Calculated properties

When an O atom (bonded to 2 Ga and 1 Zn; 3.16 Å from the defect) at an O vacancy holding one H (charge -1; as H on metal; the missing O was bonded to 2 In and 1 Ga; nearest metals Ga at 1.9 Å, In at 2.0 Å, In at 2.2 Å, Zn at 3.3 Å and Zn at 3.4 Å) in low-density amorphous InGaZnO4 (4.75 g/cm³) is calculated with HSE06 on r2SCAN geometries (remark: such values missed their lab check; a learned potential made the glass; the structure isn't a minimum in HSE06; metals trap two of the electrons, and in HSE06 such forms are almost never as stable as charge +1), the ¹⁷O quadrupole coupling constant (C_Q) is 6.05 MHz.